Computed values

[r2SCAN+rVV10] W(110) (clean surface), bis(cyclopentadienyl)dihydridomolybdenum adsorbed on a full inhibitor layer of (dimethylamino)trimethylsilane (bound by SiMe3(NMe2) → SiC5H14N* + ½ H2; 2.0 per nm²), less one molecule per cell,, 1.48 nm² cell: minimum interatomic distance between C of the adsorbed molecule and W of the substrate surface = 2.09 angstrom, minimum interatomic distance between Mo of the adsorbed molecule and W of the substrate surface = 2.57 angstrom, Mo height of the precursor above the pristine layer's top heavy atom = -2.7 angstrom, q_Bader of the adsorbed molecule = -1.85 e
[HSE06 on r2SCAN geometries] amorphous In-Ga-Zn oxide (In:Ga:Zn = 2:2:1), In atom (bonded to 6 O at 2.16 to 2.34 Å), defect-free, quenched sample 5 (remark: such values missed their lab check, which had only other elements; a learned potential made the glass): C_Q (e²qQ/h) of ¹¹⁵In = 145 MHz
[DFT (PBEsol)] wurtzite ZnO doped with 25% Ca on the cation sites, stress-free, one quasi-random Zn36Ca12O48 cell (remark: not checked against measurements): kt2 (electromechanical coupling) = 18.4 %
[r2SCAN-D4//ωB97X-D3(BJ)] gas-phase ion-pair process e⁻ + CrO2(OH) → CrO2⁺ + OH⁻ + e⁻ (remark: not checked against measurements; the double hybrid and the other functionals disagree): 0 K thermochemical threshold energy = 12.27 eV